{"formula": "ordered Zr₀.₅Hf₀.₅SiO₄", "sg": "Imm2", "xc": "r²SCAN", "ΔEf [eV atom⁻¹]": -3.18}